First-principles data

When CrLi4O6Pt [C2, #5] is calculated with r2SCAN shifted to the HSE06 gap, the theoretical absorption onset relative to the band gap is 0.17 eV, the direct optical absorption onset E_onset at 10 μm⁻¹ is 2.17 eV, the coefficient of direct absorption for 589 nm light is 8.1 per μm and the photovoltaic efficiency limit of a 0.5 μm film from direct optical transitions is 21.1 %.